Computed values

With DFT-r2SCAN, we obtain for Ba3Ca4H12Cl2 (#174) a net magnetic moment μ of 0.00 μ_B/atom.

Calculations on AcCl3 (#176) with r2SCAN+rVV10 yield a bulk modulus B_0 of 32 GPa.

With DFT-HSE06, we obtain for Mg3ZnO4 (C2/m) a calculated smallest direct gap of 4.59 eV and a ρ of 3.79 g/cc.

Calculations on BaLaAu3Zn (#11) with DFT-r2SCAN yield a surface energy for the energetically favored orientation and termination of 0.47 J m⁻².

Calculations on Pb3SnTe4 (Pm-3m) with r2SCAN+rVV10 yield a bulk modulus B_0 of 45 GPa.

Calculations on GdBO3 (#167) with DFT-HSE06 yield a calculated smallest direct gap of 6.85 eV.

Calculations on CeTi14Sn4TcO40 (#1) with DFT-r2SCAN yield a calculated VBM–CBM gap of 1.34 eV.

With DFT-PBEsol, we obtain for Rh3In5SiTe (#42) a modulus of elasticity in shear of 50 GPa and a Young's modulus of 131 GPa.